DFT results

GeSc2S2Te2 (space group I-4m2) / MACE-MPA-0 (machine-learned potential) / volume per atom 25.1 Å³/atom
YScN2 (space group P4/mmm) / DFT (LDA) / lowest q = 0 optical phonon frequency ν_opt (minus sign if imaginary) -156.4 1/cm
TiTaCu2 (space group Fm-3m) / DFT-PBE (remark: without LO-TO splitting) / highest-frequency Γ mode without LO–TO splitting 224 1/cm
elemental manganese (space group Im-3m) / DFT-PBE (remark: not the ground state) / B0 246 GPa [experiment: Mn (I-43m): bulk modulus 118 GPa (293 K)]
Al3Ga3WO12 (space group R3) / DFT-PBE (remark: doubtful: it includes the strain energy of another functional's geometry) / formation energy per atom -2.24 eV/atom
MgSnTa2O8 (space group Amm2) / DFT-PBE / directionally averaged hole effective mass (harmonic mean) 1.528 m₀
potassium wolframate (space group C2/m), (001) in-plane biaxial strain of +1.6%, no out-of-plane cell relaxation / PBE0@PBE / calculated band gap 6.92 eV
Zn3InScO6 (space group R3m), using the Zn3InAlO6 cell parameters / DFT-PBEsol / calculated minimum direct band gap 1.474 eV